A neutral P atom on As's site in clean GaAs(001)-c(4×4)β, strained by +3.0% in its plane (1.35 nm² cell) was studied in RPBE//r²SCAN+rVV10 (remark: r2SCAN+rVV10 missed its lab check), where its E_seg, L8 → L1 (negative if favorable) equals 0.36 eV, its segregation energy from the eighth atomic layer to the second atomic layer (a fourfold site next to two anions) (negative if favourable) equals 0.10 eV, its segregation energy from the eighth atomic layer to the second atomic layer (a threefold site next to one anion) (negative if favourable) equals 0.22 eV, its segregation energy from layer 8 to layer 4, negative if favorable equals -0.10 eV and its segregation energy from the eighth atomic layer to the sixth atomic layer (negative if favourable) equals 0.01 eV.
Within r²SCAN+rVV10, a neutral N atom on As's site in clean GaAs(001)-c(4×4)β surface (surface cell area 1.28 nm²) (remark: this method missed its lab check) is found to have an E_seg, L8 → L1 (negative if favorable) of 0.98 eV, a segregation energy from the eighth atomic layer to the second atomic layer (a fourfold site next to two anions) (negative if favourable) of 0.43 eV, a segregation energy from the eighth atomic layer to the second atomic layer (a threefold site next to one anion) (negative if favourable) of -0.18 eV, a segregation energy from layer 8 to layer 4, negative if favorable of -0.67 eV and a segregation energy from the eighth atomic layer to the sixth atomic layer (negative if favourable) of 0.02 eV.